monoclinic Ra6AgS5 (P21/m, monoclinic), (114) surface plane / r2SCAN+rVV10 / surface energy σ: 0.43 J m-2
anti-CdI2-type Ta2C / DFT-r2SCAN / mass density: 14.99 g/cm^3 / cohesion energy: 8.54 eV atom⁻¹ / DOS(EF): 0.21 per eV per atom [measured: density = 15.1 g/cm³ (298 K); Ta2C (hexagonal): cohesive energy = 8.58 eV per atom (atomization energy from thermochemical data at 298 K)]
tetragonal ZrAsP (P4/nmm, tetragonal), (001) surface plane / DFT-r2SCAN / E_vac − EF: 5.54 eV
BaSr7Zn8O16 (Pm), (012) surface / DFT-r2SCAN / surface energy σ: 0.87 J m-2
orthorhombic CaMg15O16 (Cmmm, orthorhombic) / DFT-HSE06 / enthalpy of formation: -2.78 eV atom⁻¹
orthorhombic Cd2ZnTe2Se (Cmc21, orthorhombic) / r2SCAN+rVV10 / atomic volume: 30.1 Å3/atom
monoclinic Na2BiScTe4 (P2/m, monoclinic) / r2SCAN+rVV10 / magnetic moment: 0.00 Bohr magnetons per atom
monoclinic VO2F (P21/c, monoclinic), (120) surface plane / r2SCAN+rVV10 / surface energy σ: 0.33 J m-2
rhombohedral Sr3Ni2O6 (R-3c, rhombohedral) / DFT-r2SCAN (remark: the magnetic order is undecided) / maximum local magnetic moment: 1.63 μB / magnetization: 0.17 T / E(lowest non-FM order) − E(FM): -1 meV per magnetic atom
Ti2AlC MAX phase / DFT-r2SCAN / bulk modulus K: 147 GPa [measured: bulk modulus = 144 GPa (MAX phase)]
BeCN2 (Cmc21), interstitial H / r2SCAN, against HSE06's band edges / ΔE_form(H_i, q = +1) at the VBM: -0.45 eV
tetragonal LiAlC (P4/nmm, tetragonal), (103) surface plane / DFT-r2SCAN (remark: perhaps lowered by a distortion) / surface energy σ: 1.04 J m-2
Mg2RuCl6 (C2/m) / r2SCAN+rVV10 / magnetic moment: 0.00 Bohr magnetons per atom
full-Heusler Co2TiGe, (110) surface plane / DFT-r2SCAN (remark: on (110), next to Ti) / dissociation barrier of adsorbed NH3 (r2SCAN): 0.80 eV / NH3 dissociation TS energy (r2SCAN): -0.4 eV
monoclinic Sc3RuBr4 (P21/m, monoclinic) / r2SCAN+rVV10 / atomic volume: 25.1 Å3/atom
rhombohedral K2Ni2C6O15 (R-3c, rhombohedral) / r2SCAN+U / enthalpy of formation: -1.55 eV atom⁻¹
rhombohedral Cs2InIrTe2Se2 (R-3m, rhombohedral) / r2SCAN+rVV10 / enthalpy of formation: -0.83 eV atom⁻¹
tetragonal Zn3WO6 (P-421m, tetragonal) / DFT-HSE06 / calculated Eg^dir: 3.59 eV / calculated electronic band gap Eg with SOC included: 3.58 eV
cubic BiIn3O6 (Ia-3, cubic) / DFT-r2SCAN / modulus of rigidity (G): 54 GPa / Young modulus: 146 GPa
tetragonal PaPd5Hg2 (P4/mmm, tetragonal) / DFT-r2SCAN / atomic volume: 17.6 Å3/atom
trigonal ordered BeTe0.25Se0.75 (P3m1, trigonal), H interstitial / r2SCAN+rVV10, against HSE06's band edges / donor ionisation energy (EC − ED): 2.49 eV / acceptor ionisation energy (EA − EV): 0.38 eV / deepest defect energy level (above the VBM or below the CBM, whichever is closer): 0.38 eV / ΔE_form(H_i, q = +1) at the VBM: 1.93 eV
orthorhombic CaYO(BO3) (Pnma, orthorhombic) / DFT-r2SCAN / enthalpy of formation: -3.38 eV atom⁻¹
cubic YSc3O6 (Ia-3, cubic) / DFT-r2SCAN / mass density: 4.21 g/cm^3 / decomposition energy ΔEd (compound minus competing phases): 33 meV/atom / cohesion energy: 7.15 eV atom⁻¹
trigonal In3Ga5O9N2 (P3m1, trigonal) / DFT-HSE06 / calculated Eg^dir: 2.39 eV / calculated electronic band gap Eg with SOC included: 2.38 eV / mass density: 6.58 g/cm^3 / decomposition energy ΔEd (compound minus competing phases): 27 meV/atom